## Cu$_6$PtO$_8$ (space group Immm), (011)-oriented surface
RPBE results
remark: relaxed again to a volume 9% larger than its try's
RPBE E$_{ad}$(H$_2$O): -0.63 eV
RPBE E$_{ad}$(NH$_3$): -0.89 eV
ΔE_H$_2$O* − ΔE_NH$_3$* calculated with RPBE: 0.26 eV